{"formula": "TaC (tantalum monocarbide)", "sg": "Fm-3m", "case": "silicon atoms randomly occupying tantalum lattice sites, concentration 6% on the tantalum sublattice, 2.9 per 100 sites overall", "xc": "GGA-PBEsol", "shortest distance from Si to the nearest Si [Å]": 2.93, "shortest distance from Si to the nearest Ta [Å]": 3.06, "shortest distance from Si to the nearest C [Å]": 2.01, "shortest distance from Ta to the nearest Ta [Å]": 3.07, "shortest distance from Ta to the nearest C [Å]": 2.18, "shortest distance from C to the nearest C [Å]": 2.85}
{"formula": "dissociation of adsorbed SiH3OC(CH3)(CHC(CH3)(O)) into adsorbed SiH2OC(CH3)(CHC(CH3)(O)) and an adsorbed H atom on the (211) surface of Rh", "xc": "harmonic transition-state theory on optB88-vdW//rev-vdW-DF2", "remark": "the same calculation in rev-vdW-DF2 missed its lab check on barriers; it probably has a faster way to split; the saddle is mainly another motion than the bond's breaking", "log10 of the backward rate constant in s⁻¹ (300 °C, per site at unit coverages)": -3.0, "log10 of the reaction probability per collision from the gas (300 °C)": 0.0}
{"formula": "reaction Mo(PhEt)2* → Mo(cyclo[C(CHCH3)CHCHCHCHCH])(PhEt)* + H* on Mo(110) precovered with 4.6 O per nm²", "case": "1.75 nm² cell, PhEt: ethylbenzene", "xc": "RPBE//rev-vdW-DF2", "remark": "any barrier to entering the layer is left out", "energy of the transition state relative to the gas-phase reactant [eV]": 1.03}
{"formula": "hydrogen-terminated Si(001)-2×1 surface", "case": "reaction SnCl2(g) + H* → SnHCl2* (insertion in a surface bond) at a surface Si atom, periodic cell with a 2.36 nm² cross section", "xc": "r2SCAN+rVV10", "remark": "not checked against measurements", "activation barrier (from the adsorbed state) [eV]": 1.49, "transition-state energy (relative to the separated reactants) [eV]": 0.86, "reverse barrier [eV]": 1.36, "overall barrier (largest rise from any state to a later one) [eV]": 1.49}